crystal, symmetry, system, theory, remark, step dipole per period along the edge (positive values lower the work function) [D]
TiN, "Fm-3m, no. 225", "type-B close-packed step edge with a triangular microfacet on the Ti-terminated (111) face, unreconstructed monolayer-high step on vicinal (331) with 6.0 Å wide terraces, second most favorable edge termination in PBEsol at the midpoint of the chemical potential range, 2-fold Ti as its least coordinated atom, N-deficient by 0.33 atoms per step repeat compared with bulk plus terraces", RPBE on rescaled PBEsol geometries, such dipoles came out smaller than the few measured ones, 0.488
Co, P63/mmc, "step along [1-210] (that of faces tilted towards (10-10)) on the (10-11) surface, unreconstructed, terrace ending in a close pair of planes, one layer high, from the vicinal (20-21) surface with terraces 8.0 Å wide, lowest-energy edge termination in PBEsol, whose least coordinated atom is Co with 8 neighbours", r2SCAN+rVV10 on rescaled PBEsol geometries, such dipoles came out smaller than the few measured ones, 0.006